* Pb2SSe (space group P4mm), (110) surface, 9.2 Å film: DFT-HSE06 electron affinity 3.40 eV
* TaNbN2 (space group Pmc21), (010) surface, 17.2 Å film: DFT-PBE work function 3.88 eV
* InAlGa3N5 (space group P2/m, no. 10): MACE-MPA-0+D3(BJ) (machine-learned potential) formation energy -0.32 eV/atom
* NaLi3Nb4N8 (space group R-3m): HSE06@PBE computed band gap 2.02 eV
* Si4H, freestanding sheet, outermost H replaced by F: optB86b-vdW electron affinity 5.93 eV
* HfTi2N3 (space group I4/mmm, no. 139): DFT-PBEsol lattice constant a 3.060 Å, lattice constant c 12.97 Å
* HfTiSi2O8 (space group Imm2, no. 44): DFT-PBEsol (remark: doubtful: the cell and its end members may not have kept one structure) energy of mixing from TiSi3O8 and Hf3TiO8 in the Immm structure 79.18 meV/atom
* PtSTe, freestanding sheet: DFT-PBEsol (remark: doubtful) ionization potential 4.65 eV
* HgSe, (110)-cut slab, ≈9 Å thick, Se → Te substitution at the outermost Se sites: LAK ionization potential 4.85 eV
* Ta2CS, (11-20)-cut slab, thickness: approx. 8 Å, indexing: ordered cell, substitution: Si for outermost C: DFT-PBEsol work function 4.64 eV
* Mg3ZnO4(010) (space group C2/m, no. 12), 4.5-Å-thick slab: DFT-PBE (remark: doubtful: it includes the strain energy of another functional's geometry) surface energy 2.09 J/m2
* InGaN2(11-20) (space group P3m1, no. 156), 5.0-Å-thick slab: r2SCAN+D4 electron affinity 4.55 eV
* Sn2GeSi (space group Cm): revPBE formation energy 0.26 eV/atom
* In2GaAl2P5 (space group Cm), neutral In interstitial, 30-atom cell: DFT-PBEsol largest shift of a host atom 2.298 Å
* PtS2 (space group Pa-3, no. 205): DFT-PBEsol lattice constant a 5.817 Å, density 8.746 g/cm³, mean distance to the nearest neighbour 2.390 Å, shortest distance between two atoms 2.390 Å [observed: PtS2 (P-3m1): density 7.85 g/cm³ (300 K)]
* LaAu2(10-11) (space group P6/mmm, no. 191), 13.5-Å-thick slab: DFT-r2SCAN mean distance to the nearest neighbour 2.884 Å, distance between the film's outermost nuclei 11.51 Å, shortest distance between two atoms 2.743 Å